Simulation summary

We ran r²SCAN+rVV10 on K<sub>2</sub>ReOCl<sub>5</sub>(100) surface (Pnma) (terminated by a half-occupied layer of Cl over Cl) and found that its displacement of surface chlorine atoms away from the middle of the slab is -0.11 angstrom.
When scheelite-type BaWO<sub>4</sub> is calculated with r²SCAN, the energy above the ground-state hull is 0.0 meV per atom, the energy of cohesion is 6.44 eV/atom, the ρ<sub>calc</sub> is 6.33 g/cc and the SOC-corrected formation energy is -2.867 eV/atom. Experimentally, it has a density of 6.4 g/cm³ (tetragonal) and a formation enthalpy of -407 kcal/mol, or -2.94 eV/atom (298 K).
When SrZnTeO<sub>5</sub>(001) surface (C2/c) (terminated by a half-occupied layer of SrZnO over 2 O, from the bulk band edges) is calculated with HSE, the VBM depth below vacuum is 6.80 eV.
We ran r²SCAN on the (110) surface of Co2VSi (Fm-3m) (ending in Co2VSi over Co2VSi) and found that its scalar surface stress ½ Tr f (positive if tensile) is 3.7 N/m.
We ran r²SCAN with HSE06 band edges on F on Te's site in LaAgOTe (P4/nmm) (remark: further charges may be stable) and found that its FWHM at 300 K of the luminescence from electron capture by a centre of charge 0 is 0.35 eV.
When an O vacancy (V<sub>O</sub>) in Ca<sub>4</sub>P<sub>6</sub>O<sub>19</sub> (P-1) (Wyckoff 2i, at 0.18 0.97 0.44 in direct coordinates) is calculated with HSE (remark: further charges may be stable), the transition level ε(+/2+) measured from the VBM is 2.23 eV, the transition level ε(+/2+) measured down from the CBM is 5.21 eV, the transition level ε(0/+) measured from the VBM is 2.64 eV and the transition level ε(0/+) measured down from the CBM is 4.80 eV.
We ran r²SCAN on the (100) surface of Gd3ONSe2 (C2/m) (ending in Se over Gd) and found that its surface formation energy is 0.87 J/m^2.
We ran r²SCAN with HSE06 band edges on C replacing N (C<sub>N</sub>) in MgB<sub>9</sub>N (R-3m) and found that its number of unpaired electrons (q = +1) is 0.00, its number of unpaired electrons (q = 0) is 1 and its number of unpaired electrons (q = -1) is 0.00.
We ran HSE on C replacing Si complexed with F at an interstitial site (C<sub>Si</sub>–F<sub>i</sub>) in α-quartz SiO<sub>2</sub> (remark: C_Si–F_i can rearrange into a lower defect; F_i can rearrange into a lower defect) and found that its E<sub>bind</sub> (positive means attraction) for (C<sub>Si</sub>–F<sub>i</sub>)′′ formed from C<sub>Si</sub><sup>×</sup> + F<sub>i</sub>′ + e⁻ is -0.63 eV.
We ran r²SCAN with HSE06 band edges on Cl replacing S (Cl<sub>S</sub>) in arsenopyrite-type FeSbS and found that its transition level ε(0/+) measured from the VBM is 0.64 eV, its transition level ε(0/+) measured down from the CBM is 0.67 eV, its transition level ε(−/0) measured from the VBM is 1.29 eV and its transition level ε(−/0) measured down from the CBM is 0.02 eV.
When the (110) surface of Cr3Ga (Pm-3n) (ending in half a plane of Ga over 2 Cr) is calculated with r²SCAN, the scalar surface stress ½ Tr f (positive if tensile) is 0.8 N/m.
When the (210) surface of CaAuIn (Pnma) (ending in Au over Ca) is calculated with r²SCAN, the surface formation energy is 0.74 J/m^2.
We ran r²SCAN on a neutral O vacancy in SrNb2O6 (P21/c) (site 4e at 0.25 0.03 0.65, O-rich) and found that its E<sub>f</sub> (unrelaxed) is 6.55 eV.
When Bi<sub>3</sub>InMo<sub>2</sub>O<sub>12</sub>(010) surface (C2/c) (terminated by 4 O over 2 Mo, Bi, 4 O (out of 6 O), 2 O (out of 6 O), 2 Bi, In and 2 O, from the bulk band edges) is calculated with HSE, the VBM depth below vacuum is 9.10 eV.
We ran r²SCAN+rVV10 with HSE06 band edges on a native P interstitial (P<sub>i</sub>) in black P (under the most favorable growth conditions for the defect) (remark: further charges may be stable) and found that its E<sub>form</sub> (E<sub>F</sub> at midgap) is 2.06 eV.
When Mn replacing Zr (Mn<sub>Zr</sub>) in Ba<sub>2</sub>Zr<sub>7</sub>O<sub>16</sub> (R-3) (site 3a: 0 0 0) is calculated with r²SCAN with HSE06 band edges, the ZPL (h⁺ capture at q = -1) is 2.94 eV, the reorganization energy for hole capture by the q = -1 defect is 1.22 eV, the mean phonon energy ħω for hole capture at q = -1 is 62 meV, the lower bound on the Huang–Rhys factor S for hole capture in charge state -1 is 19.8, the classical NMP hole-capture barrier (initial charge state -1) is 0.61 eV and the PL peak position for radiative hole capture by the -1 charge state is 1.72 eV.
We ran r²SCAN on Li<sub>3</sub>In<sub>2</sub>(01-12) surface (R-3m) (terminated by Li over Li and In) and found that its workfunction is 3.02 eV.
We ran HSE on Cl replacing S (Cl<sub>S</sub>) in AcSF (P4/nmm) and found that its transition level ε(0/+) measured from the VBM is 2.89 eV and its transition level ε(0/+) measured down from the CBM is 0.02 eV.
When Al replacing Zr (Al<sub>Zr</sub>) in CdI2-type ZrSe<sub>2</sub> (under the most favorable growth conditions for the defect) is calculated with r²SCAN+rVV10 with HSE06 band edges, the E<sub>form</sub> (E<sub>F</sub> at midgap) is 0.73 eV.
We ran PBE0 on a Si-on-Hf antisite complexed with H at an interstitial site (Si<sub>Hf</sub>–H<sub>i</sub>) in hafnon (HfSiO<sub>4</sub>) (remark: some electrons of Si_Hf–H_i(-3) may be the host's own) and found that its transition level ε(3−/−) measured from the VBM is 7.10 eV.
We ran r²SCAN on the (100) facet of vlodavetsite (Ca<sub>2</sub>Al(SO<sub>4</sub>)<sub>2</sub>ClF<sub>2</sub>·4H<sub>2</sub>O) (terminated by O over O<sub>2</sub>H<sub>2</sub>) and found that its E<sub>SS</sub> − E<sub>V</sub> (filled surface states) is 0.58 eV and its scalar surface stress ½ Tr f (positive if tensile) is 0.8 N/m.
When Na<sub>4</sub>UO<sub>5</sub>(001) surface (I4/m) (terminated by Na<sub>4</sub>UO<sub>5</sub> over Na<sub>4</sub>UO<sub>5</sub>, from the bulk band edges) is calculated with HSE, the VBM depth below vacuum is 5.06 eV.
When a Sb-on-Bi antisite (Sb<sub>Bi</sub>) in BiSb<sub>7</sub>Te<sub>12</sub> (C2/m) (under the most favorable growth conditions for the defect) is calculated with r²SCAN+rVV10 with HSE06 band edges (remark: Its formation energy is below zero at every Fermi level, so either the crystal takes up this defect in bulk, or a competing phase that would limit it isn't listed), the E<sub>form</sub> (E<sub>F</sub> at midgap) is -0.13 eV.
When orthorhombic YAlO<sub>3</sub>(110) surface (terminated by O over a half-occupied layer of O and Y) is calculated with r²SCAN, the E<sub>SS</sub> − E<sub>V</sub> (filled surface states) is 0.55 eV, the energy separation of unfilled surface states below the conduction-band bottom is 1.08 eV and the scalar surface stress ½ Tr f (positive if tensile) is -0.1 N/m.
We ran r²SCAN+rVV10 on an excess electron self-trapped as a small polaron in CdZn<sub>3</sub>Te<sub>4</sub> (P-43m) (remark: no self-trapped carrier was found) and found that its trapping energy is 0.00 eV.
We ran r²SCAN on a dilute Si dopant in ZrSnTe (P4/nmm) (remark: it replaces Sn; with a chemical potential of -0.2 eV for the replaced atom) and found that its ΔH<sub>sol</sub> (elemental solute reference) is -0.25 eV.
When Rh<sub>2</sub>TiAl(112) surface (I4/mmm) (terminated by Rh<sub>2</sub>TiAl over Rh<sub>2</sub>TiAl) is calculated with r²SCAN, the workfunction is 4.49 eV.
When Be replacing Ga complexed with Be replacing Ga (Be<sub>Ga</sub>–Be<sub>Ga</sub>) in monoclinic Ga<sub>2</sub>O<sub>3</sub> is calculated with PBE0 (remark: the host may rearrange around Be_Ga–Be_Ga(+1)), the E<sub>bind</sub> (positive means attraction) for (Be<sub>Ga</sub>–Be<sub>Ga</sub>)<sup>•</sup> formed from Be<sub>Ga</sub><sup>×</sup> + Be<sub>Ga</sub><sup>•</sup> is 0.39 eV.
We ran r²SCAN on Sr<sub>2</sub>YbTaO<sub>6</sub>(010) surface (P2<sub>1</sub>/c) (terminated by O over O and SrO, from the bulk band edges) and found that its conduction band minimum below the vacuum level is 4.77 eV.
We ran r²SCAN+U+rVV10 on Mg<sub>3</sub>FeCl<sub>8</sub> (C2/m) and found that its closest Fe–Cl contact distance is 2.49 angstrom and its closest Mg–Cl contact distance is 2.49 angstrom.
When a random mixed crystal of LuTa<sub>0.25</sub>Nb<sub>0.75</sub>O<sub>4</sub> (C2/c) is calculated with r²SCAN, the volume per atom is 11.8 Å³/atom.
We ran r²SCAN on a (001) slab of orthorhombic Cu4ErBa2O8 (Cmmm) (top layer Ba2ErO2, then Cu4O6 and, on the other side, top layer Cu4O6, then Ba2ErO2) and found that its mean surface energy γ is 1.20 J/m^2 and its directionally averaged mean tensile surface stress f is 1.6 N/m.